DFT results

compound  symmetry  system  theory  result
rhombohedral Hg₂SSeSn₂Te₂  #160  -  WC  density of electronic states g(E) within roughly 0.2 eV on either side of the Fermi level 0.209 states/eV per atom
MoCr3Al2C2  P3m1  +1% biaxial strain in the (10-10) plane  OFR2  density of electronic states g(E) within roughly 0.2 eV on either side of the Fermi level 0.764 states/eV per atom
cubic CW  #225  -  DFT-PBEsol  density of electronic states g(E) within roughly 0.2 eV on either side of the Fermi level 0.537 states/eV per atom; ⟨vF⟩ 7.304 10⁵ m/s; ΔE relative to the WC-type structure 453.9 meV/atom
cubic Ni₇Rh  #225  -  r2SCAN+rVV10  density of electronic states g(E) within roughly 0.2 eV on either side of the Fermi level 1.191 states/eV per atom; degree of spin polarisation around EF -73.91 %; largest local magnetic moment (spin contribution) 0.877 μB